DFT results

* eclipsed parallel GaSe bilayer (AbbA AbbA stacking), +2% in-plane biaxial strain, sites labeled bottom to top, uppercase for anions and lowercase for cations: rev-vdW-DF2 (remark: not checked against measurements; sensitive to the choice of valence shells) total energy minus that of the AbbA BccB stacking sequence 74.67 meV per unit cell, distance from the top atomic plane of the lower layer to the bottom atomic plane of the upper layer 3.865 Å